bare θ-TaN(0001), ending in Ta, F atom (bonded to 3 Ta of the surface; one of 2 alike) of reacted MoF6 (split into F4Mo (on Ta) and 2 × F (on Ta)), coverage 1.12 per nm²
functional: RPBE ΔSCF on r2SCAN+rVV10 geometries
remark: its lab check passed, but had no case like this; the surface is metastable, as it has a lower form; other products may be lower
BE(F 1s) relative to the Fermi edge with single-line experimental calibration: 685.75 eV

chlorinated rutile TiO2(110), with 2.6 terminal Cl and 2.6 bridging Cl per nm², F atom (bonded to Ti of the surface) of reacted F2 (split into 2 × F (on Ti)), coverage 0.87 per nm²
functional: PBEsol ΔSCF on r2SCAN+rVV10 geometries
remark: its lab check passed, but had no case like this; other products may be lower
F 1s core-level binding energy (CLBE, from the surface's pre-adsorption vacuum level, aligned to one measured peak): 690.32 eV

bare β-Si3N4(10-10), F atom (bonded to Si of the surface; one of 2 alike) of reacted WF6 (split into F4W (on N) and 2 × F (on Si)), coverage 0.76 per nm²
functional: HSE06 ΔSCF on r2SCAN+rVV10 geometries
remark: its lab check passed, but had no case like this; other products may be lower
F 1s core-level binding energy (CLBE, from the surface's pre-adsorption vacuum level, aligned to one measured peak): 692.04 eV

adsorbate-free Ge(100) with buckled Ge-Ge dimers in a p(2×2) arrangement, F atom (in F2S; bonded to S; one of 2 alike) of reacted SF4 (split into F2S (on Ge) and 2 × F (on Ge)), surface concentration Γ = 0.78 nm⁻²
functional: HSE06 ΔSCF on r2SCAN+rVV10 geometries
remark: its lab check passed, but had no case like this; other products may be lower; less sure, as electrons probably drifted into a level that the hole pulls down
F 1s core-level binding energy (CLBE, from the surface's pre-adsorption vacuum level, aligned to one measured peak): 690.86 eV

bare monoclinic ZrO2(-111), F atom (bonded to C; F-C 1.36 Å) of intact adsorbed hexafluorobutadiene, coverage 0.75 per nm²
functional: PBEsol ΔSCF on r2SCAN+rVV10 geometries
remark: its lab check passed, but had no case like this; at best metastable, as a reacted form is lower
F 1s core-level binding energy (CLBE, from the surface's pre-adsorption vacuum level, aligned to one measured peak): 691.75 eV

OH-terminated amorphous SiO2 (4.1 OH nm⁻²), F atom (in F2Ge; bonded to Ge; one of 2 alike) of the adsorbed product of the step O-H* + O-GeF3* → (O)2GeF2* + HF (earlier: GeF4 binds at O-H and loses F as HF), surface concentration Γ = 0.69 nm⁻²
functional: HSE06 ΔSCF on r2SCAN+rVV10 geometries
remark: its lab check passed, but had no case like this; one small patch, and a learned potential made the glass; the surface is metastable, as it has a lower form; the product may have lower forms
F 1s core-level binding energy (CLBE, from the surface's pre-adsorption vacuum level, aligned to one measured peak): 692.78 eV

AlN (0001) face with adsorbed fluorine (F/top-layer Al atomic ratio = 0.75), surface F atom (bonded to Al; level with the adsorbate-free surface's top heavy atom; one of 5 alike) beside intact adsorbed SiCl4, surface concentration Γ = 1.00 nm⁻²
functional: r2SCAN ΔSCF on r2SCAN+rVV10 geometries
remark: its lab check passed, but had no case like this; the slab has an unscreened polarization field; the slab's own field lowers the top's lines by roughly 0.55 eV against the substrate's; at best metastable, as a reacted form is lower; a bond of the surface opens
F 1s core-level binding energy (CLBE, from the surface's pre-adsorption vacuum level, aligned to one measured peak): 690.00 eV

fluorinated monoclinic HfO2(001), with 7.6 bridging F per nm², F atom (bonded to Si; one of 2 alike) of intact adsorbed SiF4, coverage 0.95 per nm²
functional: HSE06 ΔSCF on r2SCAN+rVV10 geometries
remark: its lab check passed, but had no case like this; one of several forms of this termination; the surface is metastable, as it has a lower form; at best metastable, as a reacted form is lower
F 1s core-level binding energy (CLBE, from the surface's pre-adsorption vacuum level, aligned to one measured peak): 692.16 eV